DFT results

When CaPb2Te3 (Immm) (-0.5% uniaxial strain along [010]) is calculated with DFT-PBEsol, the hole effective mass (harmonic mean over directions) is 0.148 m0, the energy relative to the unstrained structure is 0.342 meV/atom and the uniaxial stress σ (positive in tension) is -0.597 GPa.

When SbNO (I2_12_12_1) is calculated with DFT (LDA), the hole effective mass (harmonic mean over directions) is 2.046 m0.

When GeIBr2 (C2/m) (at 1 GPa) is calculated with GLLB-SC, the hole effective mass (harmonic mean over directions) is 2.186 m0.

We ran DFT-PBEsol on CsRb3S2 (P-4m2) and found that its hole effective mass (harmonic mean over directions) is 2.097 m0, its modulus of rigidity (Hill average) is 7.27 GPa, its modulus of elasticity (Hill average) is 19.10 GPa, its c11 is 26.46 GPa and its c12 is 14.38 GPa.

When C6H2B2Cl2Se4 (P-1) (-3% biaxial strain in the (001) plane) is calculated with r²SCAN+D3(BJ) (remark: doubtful), the hole effective mass (harmonic mean over directions) is 2.131 m0.

We ran DFT-PBEsol on K2LaSbTe3S (Pm) (remark: doubtful) and found that its hole effective mass (harmonic mean over directions) is 1.019 m0.

We ran DFT-r2SCAN on Ga5P3As2 (C2) (-1% biaxial strain in the (010) plane) and found that its hole effective mass (harmonic mean over directions) is 0.201 m0, its energy relative to the unstrained structure is 1.879 meV/atom and its average in-plane stress (tensile positive) is -1.403 GPa.

We ran DFT-r2SCAN on NbAu3SeTe3 (R3m) and found that its hole effective mass (harmonic mean over directions) is 0.307 m0, its modulus of rigidity (Hill average) is 17.61 GPa, its modulus of elasticity (Hill average) is 44.58 GPa, its c11 is 54.10 GPa and its c12 is 20.65 GPa.

When BaSrTl2I6 (R3) (+4.5% uniaxial strain along [0001]) is calculated with DFT-r2SCAN, the hole effective mass (harmonic mean over directions) is 0.888 m0, the median of the energy distribution of optical transitions is 6.226 eV, the energy relative to the unstrained structure is 1.962 meV/atom and the uniaxial stress σ (positive in tension) is 0.300 GPa.

We ran TASK on ZrHfSi4C6 (Cm) (+2% biaxial strain in the (001) plane) and found that its hole effective mass (harmonic mean over directions) is 0.930 m0.

We ran rVV10 on C2H6Cl5TaTe (Cmc2_1) (at 2 GPa) and found that its hole effective mass (harmonic mean over directions) is 1.279 m0.

When In4TeSeS2 (P1) is calculated with r²SCAN+D3(BJ), the hole effective mass (harmonic mean over directions) is 0.317 m0 and the total energy minus that of the Cm configuration in which 50% of pairs are unlike is -2.198 meV/atom.